With r2SCAN+rVV10, we obtain for acetylacetone (enol) adsorbed on fluorinated monoclinic ZrO2(-111), with 18.0 F per nm² (0.75 intact molecules per nm²) (remark: not checked against measurements; the surface is metastable, as it has a lower form; a bond of the surface opens) an electronic adsorption energy ΔE_ads, exothermic negative of -1.37 eV. Calculations on the point defect La_Ga in ordered Ga₀.₁₂₅Al₀.₈₇₅N in Cm (alloy with an ordered atomic arrangement) with r2SCAN with HSE06 band edges + a polaron self-interaction correction (remark: such peaks were too low in GaN) yield a photoluminescence peak energy for radiative recombination of a conduction-band electron with the defect in charge state +1 of 3.65 eV. With HSE06 (partly with r2SCAN force constants) + T-matrix and Boltzmann transport, we obtain for the point defect W_In in GaInZnO₄ in R3m (ordered structure, +3 charge state, defect concentration 1×10²⁰ cm⁻³, electron-phonon scattering neglected) (remark: the same calculation in r2SCAN missed its lab check on dopants that give free carriers; the defect's scattering is probably a little low; the change in the bonds probably reaches beyond the atoms calculated; the real, disordered material conducts heat much less well) an average phonon-defect relaxation rate 1/τ at 0.5 THz, force-constant change only of 0.14 ns⁻¹, an average phonon-defect relaxation rate 1/τ at 1 THz, force-constant change only of 2.1 ns⁻¹, an average phonon-defect relaxation rate 1/τ at 1.5 THz, force-constant change only of 65 ns⁻¹, an average phonon-defect relaxation rate 1/τ at 2 THz, force-constant change only of 140 ns⁻¹, an average phonon-defect relaxation rate 1/τ at 3 THz, force-constant change only of 96 ns⁻¹ and an average phonon-defect relaxation rate 1/τ at 4 THz, force-constant change only of 140 ns⁻¹. With DD-RSH-CAM, we obtain for the point defect Cl_As in CuAu-ordered Ga₀.₅Al₀.₅As (alloy with an ordered atomic arrangement) (remark: this charge state isn't settled) a minimum Cl–Al interatomic distance in charge state +2 of 2.43 Å, a Cl off-site displacement, q = +2 of 0.24 Å, a minimum Cl–Al interatomic distance in charge state 0 of 2.30 Å, a Cl off-site displacement, q = 0 of 1.05 Å, a minimum Cl–Al interatomic distance in charge state -1 of 2.29 Å and a Cl off-site displacement, q = -1 of 1.13 Å. With ωB97M-V//ωB97X-D3(BJ), we obtain for gaseous RuHF⁻ (anion of: fluorohydridoruthenium) a multiplicity of the electronic ground state of 4. Calculations on rutile-type TiO₂ with 2 substitutional Er on the Ti sublattice and 1 vacancy on the O sublattice per 8-formula-unit cell (energetically preferred among the configurations studied, mechanically free, space group No. 44 (Imm2)) with LDA (remark: not checked against measurements; 4f levels left out) yield a calculated E_gap of 2.52 eV. Calculations on the aqueous cleavage of the Si-O bond of Si(OSiH3)2(CH3)-OSiH3 (a cluster model of a low-k organosilicate) by water (helped by HF) (3 further explicit waters, etchant at 1 mol/L, direct path with no adduct) with PBE0-D3(BJ)/SMD//B3LYP-D4 (remark: this method missed its lab check) yield a G_rel of the reactant complex (RC) at 25 °C, with the infinitely separated reactants set to zero of 30.8 kJ mol⁻¹, a free-energy barrier from the separated reactants for forming one Si–O bond and cleaving another Si–O bond with 5 hydrogen transfers at 25 °C of 103.3 kJ mol⁻¹ and a relative Gibbs energy of the post-reaction complex (25 °C, separated reactants as zero) of 34.4 kJ mol⁻¹. With r²SCAN, we obtain for amorphous indium gallium zinc oxide (In:Ga:Zn = 1:2:1 in atomic ratio) with interstitial hydrogen (site-averaged) (remark: a learned potential made the glass; not checked against measurements; leaves out levels buried in the valence band, so may be too shallow; some of its traps are shallow in r2SCAN, and may ionise in a larger cell) a filled Kohn-Sham defect level relative to the conduction band minimum (charge -1, as a hydroxyl beside two trapped electrons) of -0.53 eV. Calculations on the product complex for the gas-phase ligand-exchange reaction TiCl₄ + Al(C₂H₅)₃ → Ti(C₂H₅)Cl₃ + Al(C₂H₅)₂Cl (singlet state) with ωB97X-D3(BJ) yield a r(Ti–Cl) of the scissile bond of 2.47 Å, a bond order (Mayer) of the Ti–Cl bond broken on going from reactants to products of 0.60, a r(Al–C) of the scissile bond of 4.11 Å, a bond order (Mayer) of the Al–C bond broken on going from reactants to products of 0.00, a Ti–C distance (bond formed in the reaction) of 2.00 Å and a Mayer bond order for the titanium–carbon bond established in the course of the reaction of 1.19. Calculations on gaseous BCl(OH) (name: chloro(hydroxo)boron) with ωB97M-V without VV10//ωB97X-D3(BJ) (remark: not checked against measurements) yield a mean static electronic polarizability volume α′ of 5.55 Å3. Calculations on an N atom (in NH2; bonded to 2 H, and to O of the surface; accepting an H bond from O, donating an H bond to O) of reacted NH (turned into NH2 (with H from the slab, on O)) on α-cristobalite SiO2(101) with 4.9 single silanols per nm² (coverage 0.61 per nm²) with r2SCAN on r2SCAN+rVV10 geometries (remark: other products may be lower) yield a net Bader charge of the nitrogen atom in the ground state of -0.65 e, a Bader charge on N in the core-hole state, including the charge of the hole of -0.78 e and a ΔN_Bader of the adsorbate (core-hole state minus ground state, overestimates charge transfer) of 0.58. With binary-encounter-Bethe (BEB) theory on Hartree-Fock orbitals with an ωB97M-V threshold, we obtain for gaseous AlMe3(NHMe2) (name: (dimethylamine)trimethylaluminium) (remark: not checked against measurements) an electron-impact TICS at 10 eV of 0.431 Å², an electron-impact TICS at 12 eV of 1.23 Å², an electron-impact TICS at 15 eV of 3.12 Å², an electron-impact TICS at 20 eV of 7.73 Å², an electron-impact TICS at 30 eV of 14.3 Å² and an electron-impact TICS at 50 eV of 19.6 Å². Calculations on a 5-layer stack of MoS2 in AbA BcB CaC AcA BaB stacking (stacking listed bottom to top, anions in uppercase) with rev-vdW-DF2 with spin-orbit coupling (remark: not checked against measurements) yield an absolute Γ-point VBM position (referenced to the vacuum above) of -5.490 eV, a fraction of the VBM state localized on layer 1 from the bottom of 3 %, a fraction of the VBM state localized on layer 2 from the bottom of 19 %, a fraction of the VBM state localized on layer 3 from the bottom of 40 %, a fraction of the VBM state localized on layer 4 from the bottom of 31 % and a fraction of the VBM state localized on layer 5 from the bottom of 7 %. Calculations on an In atom (with a share of the trapped electrons; neighbours O at 2.19, 2.21, 2.32, 2.36 and 2.38 Å; nearest metal In at 2.89 Å; 3.18 Å from the defect) at interstitial H (charge -1; as a hydroxyl; nearest metals In at 2.7 Å, In at 2.7 Å, In at 2.8 Å, In at 3.0 Å and In at 3.1 Å) in In₂O₃ (amorphous) with r²SCAN (remark: not checked against measurements; a learned potential made the glass; it may ionize in a larger cell; metals trap two of the electrons, and in HSE06 such forms are almost never as stable as charge +1; without the cell's charged background, about 0.2 eV higher per unit of positive charge; with the core hole its sign may differ) yield an initial-state In 1s core-level shift (CLS) from the mean In binding energy in the defect-free film of 0.49 eV and a change in the atom's initial-state In 1s binding energy on introducing the defect of 0.48 eV. With rev-vdW-DF2, we obtain for the reaction IrF6(g) + 3/2 N2H4(g) → Ir(s) + 3/2 N2(g) + 6 HF(g) (remark: this method missed its lab check, putting depositions too far uphill) an E_elec(products) − E_elec(reactants) of -6.31 eV, a ΔrG at 200 °C, pi = 1 bar for every gas of -10.02 eV, a ΔrG at 300 °C, pi = 1 bar for every gas of -10.71 eV and a ΔrG at 400 °C, pi = 1 bar for every gas of -11.42 eV. With HSE06 (partly with r2SCAN force constants) + T-matrix and Boltzmann transport, we obtain for the point defect Ba_Al in alpha-Al₂O₃ (charge state -1, off-center Ba, free-carrier scattering neglected, defect concentration 1×10²⁰ cm⁻³) (remark: the same calculation in r2SCAN missed its lab check on dopants that give free carriers; the defect's scattering is probably a little low) a κ_lat perpendicular to c at 300 K of 24.3 W/m·K and a phonon thermal conductivity parallel to the c-axis at T = 300 K of 25.4 W/m·K.